DFT results

Formula; Space group; Functional; Remark; Energy relative to the F-43m order [meV/atom]
cubic CoRuZrGe; P-43m, No. 215; TM; doubtful: it includes the strain energy of another functional's geometry; -41.83
tetragonal NbHfPbBaO6; P4/nmm, No. 129; DFT (PBEsol); -; 3.804
cubic BiSnAg; P-43m, No. 215; BLYP; doubtful; 4.110
tetragonal InCuPtHf; P4222, No. 93; mBEEF; doubtful: it includes the strain energy of another functional's geometry; 131.5
tetragonal PtErSb; P42/mmc, No. 131; rMS-RPBEl; doubtful: it includes the strain energy of another functional's geometry; 347.6
cubic GaAuLaCa; P-43m, No. 215; SCAN+rVV10; doubtful: it includes the strain energy of another functional's geometry; 32.70
TiNbCo4; P4122; optPBE-vdW; doubtful: it includes the strain energy of another functional's geometry; 3.471
tetragonal IrZrAs; P42/mmc, No. 131; PET-OMat-S (machine-learned potential); -; 302.8
CaHF; P-43m; WC; doubtful: it includes the strain energy of another functional's geometry; -6.628
LiNbIrAl; P-43m; SCAN; doubtful: it includes the strain energy of another functional's geometry; 371.8
cubic RhRuZrMg; P-43m, No. 215; BEEF-vdW; doubtful: it includes the strain energy of another functional's geometry; 1.806
tetragonal InRhFeHf; P-42m, No. 111; hybrid DFT (HSE06); doubtful: it includes the strain energy of another functional's geometry; 19.15
tetragonal AlZnAgPd; P42/mmc, No. 131; BEEF-vdW; doubtful: it includes the strain energy of another functional's geometry; 0.590
tetragonal InCuAuNi; P4222, No. 93; DFT (LDA); doubtful: it includes the strain energy of another functional's geometry; -0.952
tetragonal IrHfSb; P42/mmc, No. 131; DFT (LDA); doubtful: it includes the strain energy of another functional's geometry; 364.9
tetragonal InRhRuHf; P42/mmc, No. 131; DFT (LDA); doubtful: it includes the strain energy of another functional's geometry; -2.949